When an ordered Hf0.75Ti0.25O2(0 1 0) slab in P-1 (outermost layer 2 O, subsurface O) is calculated with DFT (r2SCAN), the outward relaxation of surface O atoms relative to the slab center is -0.14 angstrom.
We ran r2SCAN+rVV10 with HSE06 band edges on a V_Hg center in ordered Hg0.25Zn0.75Te in Pmn2_1 (optimal growth conditions for forming the defect) (remark: further charges may be stable) and found that its defect formation enthalpy with the Fermi energy at midgap is 0.54 eV.
When Nb on Hf's site next to a vacancy of Hf in monoclinic HfO2 in P21/c is calculated with hybrid DFT (HSE06) (remark: Nb_Hf–v_Hf(-4) may not be converged; Nb_Hf–v_Hf can rearrange into a lower defect; shallow levels aren't counted), the minimum stable charge is -4 e.
We ran DFT (r2SCAN) on a Cu2LaO4(2 1 1) slab in I4_1/a (outermost layer Cu, subsurface O, from the bulk band edges) and found that its E_vac − E_CBM is 4.4 eV.
We ran r2SCAN+rVV10 with HSE06 band edges on a N_O center in C19H13BrO3S in P-1 (2i site, fractional coordinates 0.28, 0.72, 0.01, in equilibrium with the competing phases the host would decompose into) and found that its formation energy E_f of the defect with charge +1 for a Fermi level at the top of the valence band is 2.34 eV, its formation energy E_f of the defect with charge 0 for a Fermi level at the top of the valence band is 1.75 eV and its formation energy E_f of the defect with charge -1 for a Fermi level at the top of the valence band is 3.25 eV.
We ran DFT (r2SCAN) on a CuNdSrS3(1 0 0) slab in Pnma (outermost layer S, subsurface Nd and S) and found that its specific surface energy is 0.7 J m-2.
When C6H4AgN5 in P-1 is calculated with r2SCAN+rVV10, the repeat distance per layer in the bulk is 5.49 angstrom and the shortest interlayer contact distance d_min is 1.98 angstrom.
When a Sn2BaO3(0 1 0) slab in C2/c (outermost layer 2 Sn, subsurface 2 O) is calculated with DFT (r2SCAN), the specific surface energy is 0.8 J m-2.
When a β-molybdenum monoboride(0 1 0) slab in Cmcm (outermost layer Mo, subsurface B) is calculated with DFT (r2SCAN), the average surface stress (fxx + fyy)/2 (positive in tension) is 2.3 N/m.
When a TaCuS3(0 0 1) slab in Pnma (outermost layer 2 S, subsurface Ta) is calculated with DFT (r2SCAN), the outward relaxation of surface S atoms relative to the slab center is 0.05 angstrom.
We ran r2SCAN+rVV10 with HSE06 band edges on a H_i center in antimony orthophosphate in P2_1/m and found that its trap level Et − Ev (1+/1-) is 3.31 eV and its trap depth Ec − Et (1+/1-) is 2.15 eV.
We ran r2SCAN with HSE06 band edges on a V_O center in CsSmC2O6 in C2/c (Wyck. 8f, x/a = 0.24, y/b = 0.47, z/c = 0.37) (remark: further charges may be stable; 4f levels left out) and found that its trap level Et − Ev (2+/0) is 2.70 eV, its trap depth Ec − Et (2+/0) is 3.35 eV, its trap level Et − Ev (0/1-) is 5.48 eV and its trap depth Ec − Et (0/1-) is 0.56 eV.
When a V_Co^0 center in barium cobalt arsenate in R-3 (in the cobalt-rich limit) is calculated with r2SCAN+U, the total moment difference (final − initial) is -1 Bohr magnetons.
We ran r2SCAN+rVV10 with HSE06 band edges on a Mo_Zr center in zirconium(IV) molybdate in C2/m and found that its zero-phonon line (ZPL) for hole capture at q = +1 is 2.55 eV, its reorganisation energy λ for hole capture by a centre of charge +1 is 0.60 eV, its ⟨ħω⟩ (h⁺ capture, initial q = +1) is 106 meV, its lower bound on the HR factor for hole capture at charge +1 is 5.6, its ΔEb (classical, nonradiative hole capture, q = +1) is 1.58 eV and its emission peak energy for radiative hole capture in charge state +1 is 1.95 eV.
When a Mg_B-Si_B pair in boron nitride in F-43m is calculated with PBE0, the trap level Et − Ev (1+/0) is 0.50 eV.
We ran hybrid DFT (HSE06) on a Cd2HgS3(1 0 0) slab in Cmc2_1 (outermost layer HgS, subsurface CdS, from the bulk band edges) and found that its ionization energy is 5.9 eV.